Compound, Symmetry, System, Functional, Remark, Result
Al3Zn2Y3, Cmcm, "neutral interstitial Y (Y_i), 48-atom cell, from the pure elements", PBEsol, -, formation energy E_f 1.68 eV
Nb2WTiO8, Cmmm, -, HSE06, doubtful: it includes the strain energy of another functional's geometry, enthalpy of formation -2.52 eV atom⁻¹
La3Te2S, P-3m1, -, SevenNet-0 (machine-learned potential), -, volume per atom 30.9 Å³/atom
AuPt12Sb3, P4/mmm, -, r2SCAN, -, unit-cell parameter a 4.031 Å; c lattice constant 16.23 Å
ZnCu6Au5(001) slab, Immm, 5.9 Å film, r2SCAN, -, mean nearest-neighbour (NN) spacing 2.614 Å; slab thickness between the outermost nuclei 4.028 Å; minimum nearest-neighbour distance 2.568 Å
PtIr4V5, P4/mmm, -, PBEsol, -, volume per atom 13.5 Å³/atom
ordered Hf0.25Zr0.25Ti0.5Se2, -, sheet, GAM, -, CBM depth below vacuum 5.17 eV
beta1-AlCu3, Fm-3m, "substitutional Rh impurity at the Cu site (Rh_Cu) (next to 8 Cu), 1 in 24", PBEsol, doubtful, substitutional energy -0.59 eV